a Ru vacancy in a stack of amorphous Al2O3 between Ru(0001) electrodes (at interface 1 in the electrode's terminating plane, bound to 1 O + 9 Ru, defect density 10.5×10¹³ per cm²) was studied in r²SCAN (remark: one site in one model), where its shortest distance between Ru atoms across the vacancy equals 2.58 Å.